Computed values

BaCo2Sb2 (I4/mmm, tetragonal) (with the lattice vectors of BaRh2Sb2) was studied in r2SCAN (remark: without LO-TO splitting), where its highest Γ-point phonon frequency equals 231 cm-1.
Within HSE06, kotulskite (palladium monotelluride) (ε_[1-100] = +1.2%, uniaxial) (remark: without LO-TO splitting) is found to have a highest Γ-point phonon frequency of 181 cm-1.
InB3N2As2 (P3m1, trigonal) was studied in HSE06 (remark: without LO-TO splitting), where its highest Γ-point phonon frequency equals 980 cm-1.
Within rVV10, CSe (P213, cubic) (remark: without LO-TO splitting) is found to have a highest Γ-point phonon frequency of 938 cm-1.
Within r2SCAN, V8SiGe3 (P422, tetragonal) (remark: without LO-TO splitting) is found to have a highest Γ-point phonon frequency of 425 cm-1.
In2Sb2S3Se3 (R3m) (+2% biaxial strain in the (0001) plane) was studied in r²SCAN+D3(BJ) (remark: without LO-TO splitting), where its highest Γ-point phonon frequency equals 264 cm-1.
Within rVV10, NbWSSe3 (P3m1, trigonal) (at p = 2 GPa) (remark: without LO-TO splitting) is found to have a highest Γ-point phonon frequency of 384 cm-1.
YZn2Ga2 (I4/mmm, tetragonal) was studied in HSE06 (remark: without LO-TO splitting), where its highest Γ-point phonon frequency equals 259 cm-1.
Within r2SCAN, CaCdAl8O14 (C2, monoclinic) (ε_[010] = +0.75%, uniaxial) (remark: without LO-TO splitting) is found to have a highest Γ-point phonon frequency of 927 cm-1.
ZrTa3Ga2 (Fmm2, orthorhombic) was studied in PET-OMat-S (machine-learned potential) (remark: without LO-TO splitting), where its highest Γ-point phonon frequency equals 279 cm-1.
Within PET-OMAD-S (machine-learned potential), Mg2CuAlSe4 (I-42m, tetragonal) (remark: without LO-TO splitting) is found to have a highest Γ-point phonon frequency of 341 cm-1.
TaCr2Mn (F-43m) (+2.4% biaxial strain in the (111) plane, other dimensions held) was studied in PBEsol (remark: without LO-TO splitting), where its highest Γ-point phonon frequency equals 264 cm-1.
Within PBEsol, Zn6S2TeSe3 (P1, triclinic) (ε_[001] = +1.5%, uniaxial) (remark: without LO-TO splitting) is found to have a highest Γ-point phonon frequency of 308 cm-1.
Within SevenNet-0 (machine-learned potential), Ba2Ag5AsSe5S (Cm, monoclinic) (remark: without LO-TO splitting) is found to have a highest Γ-point phonon frequency of 213 cm-1.
Hg4CdSSe4 (Imm2) was studied in PET-OMAD-S (machine-learned potential) (remark: without LO-TO splitting), where its highest Γ-point phonon frequency equals 246 cm-1.
CdIn2GeSbAs3 (Cm, monoclinic) (ε_[010] = -0.75%, uniaxial) was studied in PBEsol (remark: without LO-TO splitting), where its highest Γ-point phonon frequency equals 248 cm-1.
Within r2SCAN, Sr2Ge4Sb3As (Cm, monoclinic) (with the lattice vectors of Sr2Sn4Sb3As) (remark: without LO-TO splitting) is found to have a highest Γ-point phonon frequency of 174 cm-1.
Within PBEsol, Rb2WOCl5 (I4mm) (remark: without LO-TO splitting) is found to have a highest Γ-point phonon frequency of 949 cm-1.
Within EAM (force field), Pt8NiPd (P4/m) (+0.8% biaxial strain in the (001) plane) (remark: without LO-TO splitting) is found to have a highest Γ-point phonon frequency of 192 cm-1.
Within r2SCAN, Fr2CuF5 (P4/mmm, tetragonal) (remark: without LO-TO splitting) is found to have a highest Γ-point phonon frequency of 496 cm-1.
L10 CoPt (P4/mmm) (+1.2% uniaxial strain along [110]) was studied in r2SCAN (remark: without LO-TO splitting), where its highest Γ-point phonon frequency equals 208 cm-1.
Within r2SCAN, TaCr2 (Fd-3m) (+1% uniaxial strain along [111]) (remark: without LO-TO splitting) is found to have a highest Γ-point phonon frequency of 414 cm-1.
lanthanum yttrium oxide (P-6m2, hexagonal) was studied in PBEsol (remark: without LO-TO splitting), where its highest Γ-point phonon frequency equals 608 cm-1.
RbCdBiI6 (P312, trigonal) (at p = 1.5 GPa) was studied in PBEsol (remark: without LO-TO splitting), where its highest Γ-point phonon frequency equals 137 cm-1.